{"formula": "PtNi3", "sg": "C2/m, no. 12", "xc": "DFT (PBE)", "formation energy [eV atom⁻¹]": -0.1}